Simulation summary

HSE06 ΔSCF on r2SCAN+rVV10 geometries run on clean AlN(10-10) slab, B atom (bonded to 3 F, and to N of the surface) of intact adsorbed BF3, coverage 1.08 per nm² (remark: its lab check passed, but had no case like this; at best metastable, as a reacted form is lower; a bond of the surface opens) finished: binding energy Eb of the boron 1s level with respect to the vacuum level of the surface without adsorbates (calibrated to one measured line) = 199.06 eV